DFT results

Task: estimate the DFT (r2SCAN) result for a Ga atom (neighbours O at 1.81, 1.84, 1.86 and 1.86 Å; nearest metal Ga at 2.99 Å; 4.68 Å from the defect) at an O vacancy holding one H (charge 0; as H on metal; the missing O was bonded to 3 Ga; nearest metals Ga at 2.0 Å, Ga at 2.0 Å, Ga at 2.1 Å, Ga at 3.2 Å and Ga at 3.4 Å) in amorphous Ga-Zn-O with Ga:Zn = 5:1 (remark: not checked against measurements; a learned potential made the glass; it may ionize in a larger cell; this method's Ga and In couplings were 30 to 70% too small in two measured radicals; the isotropic part lacks core polarization; this form is never the stable one in HSE06).
Answer: isotropic ⁶⁹Ga hyperfine interaction A_iso 213 MHz, ⁶⁹Ga principal hyperfine coupling (smallest in magnitude) 209 MHz, intermediate-magnitude ⁶⁹Ga A-tensor principal component 209 MHz and largest-magnitude ⁶⁹Ga A-tensor principal component 219 MHz

Q: What does DFT (r2SCAN) give for a Ga atom (neighbours O at 1.85, 1.89 and 1.98 Å; nearest metal Ga at 3.14 Å; 2.42 Å from the defect) with the most spin in its sphere at an O vacancy with one H 3.4 Å away (charge 0; as H on metal; the missing O was bonded to 3 Ga; the metals nearest to the vacant site are Ga at 2.2 Å, Ga at 2.4 Å, Ga at 2.6 Å, Ga at 3.1 Å and Ga at 3.3 Å) in Ga2O3 in the amorphous state (remark: not checked against measurements; a learned potential made the glass; this method's Ga and In couplings were 30 to 70% too small in two measured radicals; the isotropic part lacks core polarization; this form is never the stable one in HSE06)?
A: The isotropic ⁶⁹Ga hyperfine interaction A_iso is 4530 MHz, the ⁶⁹Ga principal hyperfine coupling (smallest in magnitude) is 4445 MHz, the intermediate-magnitude ⁶⁹Ga A-tensor principal component is 4446 MHz and the largest-magnitude ⁶⁹Ga A-tensor principal component is 4699 MHz.

Q: What does LAK on r²SCAN geometries give for a Ga atom (neighbours O at 1.84, 1.89, 1.91 and 1.94 Å; nearest metal Zn at 2.98 Å; 4.87 Å from the defect) at an O vacancy (charge +1; the missing O was bonded to 2 Ga and 1 Zn; nearest metals Ga at 1.9 Å, Zn at 2.5 Å, Zn at 2.9 Å, Ga at 3.2 Å and Ga at 3.5 Å) in amorphous Ga-Zn-O with Ga:Zn = 2:1 (remark: not checked against measurements; a learned potential made the glass; the isotropic part lacks core polarization; this form is never the stable one in HSE06)?
A: The isotropic ⁶⁹Ga hyperfine interaction A_iso is 56.2 MHz, the ⁶⁹Ga principal hyperfine coupling (smallest in magnitude) is 53.8 MHz, the intermediate-magnitude ⁶⁹Ga A-tensor principal component is 54.2 MHz and the largest-magnitude ⁶⁹Ga A-tensor principal component is 60.7 MHz.